crystal	space group	system	theory	remark	result
fluorite-type Sn$_2$Pt	Fm$\bar{3}$m	Y at the Pt position, substitution level 1/8	r2SCAN+SOC	-	N(E) within ~0.4 eV of E$_F$ 0.370 states/eV per atom
BaAl2S4	I422	-	MACE-MPA-0 (machine-learned potential)	without LO-TO splitting	highest Γ-point phonon frequency 490 cm⁻¹
Ga7AlSe7S	P3m1	Ge substituting for Ga (site 4 of 7), 1 in 21	PBEsol+D3	doubtful	total magnetization of the cell 0.244 μ_B; maximum local spin moment 0.032 μ_B
Cd$_6$MgS$_3$Te$_4$	R3m	-	DFT-r2SCAN	-	calculated max. energy gap near E$_F$ 0.540 eV; calculated highest occupied to lowest unoccupied eigenvalue gap 0.540 eV
LaAu2Ag2	I4/mmm	(100) surface, 4.0 Å film	DFT-r2SCAN	-	nearest-neighbor distance averaged over all atoms 2.814 Å; geometric slab thickness excluding atomic radii 2.559 Å; minimum interatomic distance 2.729 Å
HfMoO$_5$ (hafnium molybdenum oxide)	Pm	-	DFT-PBEsol	-	m$_e$* 0.93 m₀
CeRu2P2	#139	-	rev-vdW-DF2	-	calculated energy gap 0.00 eV
RbAlS$_2$ (rubidium aluminum sulfide)	Ama2	(110) face, t$_{film}$ = 5.2 Å	HSE12+SOC	-	calculated minimum direct band gap 3.914 eV